Calculations on zirconium at the hafnium position in AsHfPTi (space group P$\bar{6}$m2) (site fraction 1/8) with DFT-PBEsol yield a density of electronic states g(E) within roughly 0.4 eV on either side of the Fermi level of 0.330 states/eV per atom.